| Crystal | Space group | Case | Theory | Result |
|---|---|---|---|---|
| NV⁻ centre with a double Ge cap in 3C-SiC strained by (0, +0.6, 0)% at a ¹³C abundance of 0.9% and a ²⁹Si abundance of 4.7% | - | - | r2SCAN hyperfine tensors in a cluster-correlation expansion | inhomogeneous spin coherence time 0.427 µs; T2 (Hahn echo) 1.43 ms |
| Ir on BO2-terminated BaZrO3 under −2% strain with Ti in the oxide surface region | - | - | PBEsol slabs in finite fields | EOT of the interfacial dead layer 0.550 Å of SiO₂; equivalent oxide thickness (EOT) of the capacitor 1.52 Å |
| cubic HfTa | No. 221 | - | DFT-PBE | average volume per atom 20 Å³/atom |
| orthorhombic Ba2CdAs2 | No. 36 | neutral vacant Cd site (Va_Cd), Cd-rich | DFT-r2SCAN | defect formation enthalpy ΔHf 2.1 eV |
| orthorhombic AlTeI | No. 58 | - | r2SCAN+rVV10 | net magnetic moment μ 0.0 μ_B/atom |
| rhombohedral MgPtF6 | No. 148 | - | DD-r2SCANH with spin-orbit coupling | calculated bandgap energy 7.4 eV |
| tetragonal La3Ni4B4C3(001) | No. 139 | spin-unpolarized | DFT-r2SCAN | vacuum work function 2.0 eV |
| rhombohedral Li12Te5I2 | No. 166 | - | DFT-HSE06 | calculated direct band gap 4.00 eV |
| cubic RaPtSi | No. 198 | - | DFT-r2SCAN | net magnetic moment μ 0.0 μ_B/atom |
| cubic antiperovskite La3AlN | - | - | r2SCAN+rVV10 | volumetric mass density 5.79 g/cm^3; energy above the convex hull of competing phases -73 meV/atom; cohesive energy Ec 5.15 eV/atom; DOS at EF 0.46 per eV per atom |
| Tl2B3N3S | P321 | - | r2SCAN+rVV10 | net magnetic moment μ 0.0 μ_B/atom |
| 0.92 µm GaAs film with a doping density of 1 × 10^15 cm^-3 | - | - | DFT-PBEsol | formation energy with respect to the binary compounds 0.0 meV/atom |